MnFeZn4 (P4/mmm) by HSE06 hybrid DFT → bulk modulus B 89 GPa
BaSrHfPtO6 (Cm) by DFT (PBEsol) → bulk modulus B 179 GPa
Bi4P2Se3S (#8) by DFT (PBEsol) → bulk modulus B 40 GPa
MgHfCu4 (#216) by optPBE-vdW → bulk modulus B 116 GPa
CsSrP (#166) by DFT (PBEsol) → bulk modulus B 22 GPa
SrSnSe2 (#166) by DFT (PBEsol) → bulk modulus B 50 GPa
GaAl2P3 (#71) by r2SCAN meta-GGA → bulk modulus B 105 GPa
wurtzite aluminium phosphide by DFT (PBEsol) → bulk modulus B 87 GPa [experimental value: AlP (F-43m): bulk modulus = 95 GPa]